Within HSE06 on r2SCAN+rVV10 geometries, Sc-doped antipolar orthorhombic Pbca HfO₂ with 6.25% Sc on the cation sites and 1.56% charge-compensating O vacancies on the O sites (clamped to the polar phase's (111) plane at +3% biaxial strain, in its own lowest orientation, one quasi-random Hf30Sc2O63 cell) (remark: not checked against measurements) is found to have an energy relative to the polar Pca21 film of 13.7 meV per formula unit.
Within DFT-PBEsol, monoclinic (P21/c) HfO2 with Sc on 12.5% of the cation sites and compensating vacancies on 3.12% of the O sites (clamped to the polar phase's (001) plane at 0% biaxial strain, in its own lowest orientation, one quasi-random Hf28Sc4O62 cell) (remark: not checked against measurements) is found to have an energy relative to the polar Pca21 film of -48.4 meV per formula unit.
Within DFT (LDA), tetragonal (P42/nmc) ZrO₂:Sr with Sr at a cation-site fraction of 6.25% and compensating V_O at an O-site fraction of 3.12% (clamped to the polar phase's (111) plane at 0% biaxial strain, in its own lowest orientation, one quasi-random Zr30Sr2O62 cell) (remark: the same calculation in r2SCAN+rVV10 missed its lab check) is found to have an energy relative to the polar Pca21 film of -28.2 meV per formula unit.
Within HSE06 on r2SCAN+rVV10 geometries, monoclinic P21/c Hf₀.₅Zr₀.₅O₂ with uncompensated V_O on 3.12% of the O sites (clamped to the polar phase's (001) plane at -2% biaxial strain, in its own lowest orientation, one quasi-random Hf16Zr16O62 cell) (remark: not checked against measurements) is found to have an energy relative to the polar Pca21 film of -43.2 meV per formula unit.